We ran r2SCAN on interstitial O in amorphous In-Ga-Zn oxide (In:Ga:Zn = 3:1:1) (charge -1, with O bonded to In at 2.11 Å, In at 2.19 Å, In at 2.44 Å) (remark: a learned potential made the glass) and found that its Bader charge q_Bader of that O is -0.92 e.
We ran PBEsol on layer-ordered Zr-doped m-HfO2 (P21/c, 25% of cations, consecutive cation planes filled in turn normal to the polar phase's a direction) (supercell of Hf24Zr8O64, σij = 0 for all components) (remark: not checked against measurements) and found that its energy relative to the polar orthorhombic Pca2_1 phase is -58.5 meV per formula unit.
We ran ωB97M-V/SMD//B3LYP-D4 with no outer waters on aqueous [WO2(C3H3O4)(OH)(H2O)] (distorted octahedral, singlet, ligand bound by 2 carboxyl O, protonated at carboxyl O; ligand, in any protonation state: malonate) and found that its W partial atomic charge (IAO) is 2.05 e, its intrinsic atomic orbital charge on the malonate ligand is -0.43 e, its average IAO charge per oxo ligand is -0.69 e, its IAO charge on the water ligand is 0.15 e, its hydroxide ligand IAO charge is -0.39 e and its IAO partial charge of the most positively charged hydrogen atom is 0.445 e.
When the gas-phase ion-pair formation e⁻ + SnMe2Br2 → SnMe2Br⁺ + Br⁻ + e⁻ is calculated with PBE0-D3(BJ)//ωB97X-D3(BJ) (remark: not checked against measurements), the thermochemical threshold at 0 K is 7.09 eV.
We ran r2SCAN-D4/SMD//B3LYP-D4 on the aqueous Ga–As oxidation reaction between Cl2 and the Ga(OH)2(H2O)–AsH2 molecular cluster model of GaAs (3 further explicit waters, etchant at 1 mol/L) (remark: this method missed its lab check; includes the metal's uptake of water; the metal may hold too few waters) and found that its Gibbs free energy of association of the separated reactants into the reactant complex at 25 °C is -6.8 kJ mol⁻¹ and its free energy of the product complex with respect to the isolated reactants at 25 °C is -288.3 kJ mol⁻¹.
When an additional Zn atom in organosilicate glass (SiCOH) with a 25% fraction of CH2 bridging groups (q = +2 e, Fermi level in mid-gap, arithmetic mean over the global-minimum sites of the cells) is calculated with r2SCAN+rVV10 on r2SCAN geometries (remark: not checked against measurements; the glass is a bond-switching model), the incorporation energy with respect to bulk Zn is 3.90 eV and the E_sol vs. isolated Zn atom is 2.22 eV.
When aqueous Si-O scission with H2F3⁻ as the etching species (Si(OSiH3)2F-OSiH3 cluster for SiO2) (explicit solvation by 3 further H2O, 1 mol dm⁻³ etchant, by an associative mechanism) is calculated with ωB97M-V/SMD//B3LYP-D4 (remark: this method missed its lab check), the Gibbs free energy barrier at 25 °C (largest rise from the reactants or any preceding minimum) is 45.2 kJ mol⁻¹, the base-10 logarithm of the per-bond Eyring rate in s⁻¹ at 25 °C and an etchant concentration of 1 mol L⁻¹ is 4.9 and the log_10 of the per-bond second-order Eyring rate constant (M⁻¹ s⁻¹) at 25 °C in the dilute limit is 4.9.
We ran ωB97M-V//ωB97X-D3(BJ) on the gas-phase dissociation HfF(NMe2)2 → Hf(NMe2)2 + F (remark: not checked against measurements) and found that its BDE(0 K) is 6.65 eV.